Simulation summary

Compound & Space group & Functional & Result \\
\hline
Ba$_3$CaPu$_2$O$_9$ & P-3m1 & r2SCAN & total magnetic moment per atom 0.0 μ_B/atom \\
Cs$_3$BiO$_4$ & P-1 & r2SCAN & shortest Bi–O bond length 2.03 Å; shortest Cs–O bond length 2.91 Å \\
Cu$_2$Au$_4$Zn & I4/mmm & r2SCAN & imaginary part of the dielectric constant due to interband transitions at 3 eV 7.0; imaginary part of the dielectric constant due to interband transitions at 5 eV 4.6 \\
TiNF & P4/nmm & HSE06 & computed band-gap energy 1.5 eV \\